According to RPBE//rev-vdW-DF2, the reaction Ru(PhEt)(chd)* → Ru(chd)* + PhEt* on Ru(0001) (PhEt: ethylbenzene, chd: 1,3-cyclohexadiene) (remark: the path may rise further; only an estimate, as no saddle converged; the reactant is unbound in this method, so this means little) has an activation energy (E_a) relative to the adsorbed reactant state of 1.72 eV. According to optB88-vdW//rev-vdW-DF2, surface decomposition of CH2NH2* to CH2NH* + H* on the Al termination of θ-CuAl2(001) (remark: the same calculation in rev-vdW-DF2 missed its lab check) has an activation energy (E_a) relative to the adsorbed reactant state of 0.88 eV. According to rev-vdW-DF2, HCOO* → HCO* + O* on Mo(321) (remark: this method missed its lab check) has an activation energy (E_a) relative to the adsorbed reactant state of 0.37 eV. At the RPBE//rev-vdW-DF2 level, the conversion of star-type C4* to CCC* by loss of C* on the (211) face of Rh (star-C4: three bare carbon atoms around a fourth) shows an activation energy (E_a) relative to the adsorbed reactant state of 0.45 eV. At the rev-vdW-DF2 level, the MoSi2(10-11) surface reaction SiClF* → SiCl* + F* (hexagonal crystal structure, Si-terminated slab) (remark: this method missed its lab check) shows an activation energy (E_a) relative to the adsorbed reactant state of 0.31 eV. According to optB88-vdW//rev-vdW-DF2, the dissociation of adsorbed COH into adsorbed CO and H on Mo/N-terminated β-Mo2N(001) (remark: the same calculation in rev-vdW-DF2 missed its lab check) has an activation energy (E_a) relative to the adsorbed reactant state of 0.94 eV. At the rev-vdW-DF2 level, CH2C* dissociation into CH2* and C* on Ir(211) (remark: this method missed its lab check) shows an activation energy (E_a) relative to the adsorbed reactant state of 1.61 eV. At the optB88-vdW//rev-vdW-DF2 level, the decomposition of chemisorbed or physisorbed TiH(NH)F to surface-bound TiH(NH) and F on N/Ti-terminated TiN(100) (remark: the same calculation in rev-vdW-DF2 missed its lab check) shows an activation energy (E_a) relative to the adsorbed reactant state of 1.83 eV. According to RPBE//rev-vdW-DF2, the reaction CH3C(CH2)NCHCNC* → CH3C(CH2)NCHC* + CN* on Ni-terminated δ-Ni2Si(100) (axes b < a < c) has an activation energy (E_a) relative to the adsorbed reactant state of 0.72 eV. According to RPBE//rev-vdW-DF2, the bond scission of adsorbed SiBr3CH3 that gives SiBr3* and CH3* on Si-terminated C54-type TiSi2(111) (remark: the reactant is unbound in this method, so this means little) has an activation energy (E_a) relative to the adsorbed reactant state of 1.82 eV.